Computed values

When the gas-phase reaction Si(CH3)3(N(CH3)2) + Si(OH)(OSiH3)3 → Si(CH3)3(OSi(OSiH3)3) + HN(CH3)2 (second reactant: a molecular model of a lone silanol; surface modeled: silica) is calculated with ωB97X-D3(BJ), the Si–O internuclear separation for the new bond in the first-listed product is 1.66 Å, the first-product Mayer bond order for the newly created Si–O bond is 1.03, the Hirshfeld (stockholder) charge on the silicon atom at the site of reaction in the first product is 0.46 e, the interatomic distance R(H-N) of the newly created bond in the second product is 1.01 Å and the H-N Mayer BO (bond formed, product 2) is 0.98.
We ran CCSD(T)//ωB97X-D3(BJ) on the gas-phase dissociation IrMeCl → IrMe + Cl (remark: not checked against measurements; a ground state's spin is unsure) and found that its bond dissociation energy at 0 K is 3.27 eV.